DFT results

## trigonal HfZrAsP [#164], Ti dopant on a Hf site (Ti$_{Hf}$), substituted fraction x = 1/8
r2SCAN+SOC results
DOS within ~0.4 eV of E$_F$: 0.280 states/eV per atom

## hexagonal NiSn [#191], (10$\bar{1}$1) surface plane, 5.2 Å slab
SevenNet-0 (machine-learned potential) results
γ$_{surf}$: 0.89 J m-2

## monoclinic V$_4$W$_5$ [#12], (010) surface plane, 6.5 Å slab
DFT (PBEsol) results
DOS within ~0.2 eV of E$_F$: 1.138 states/eV per atom

## tetragonal ordered PbS$_{0.25}$Se$_{0.75}$ [#123], neutral Se self-interstitial (Se$_{i}$), 32-atom host supercell
DFT (PBEsol) results
theoretical highest occupied to lowest unoccupied eigenvalue gap: 0.128 eV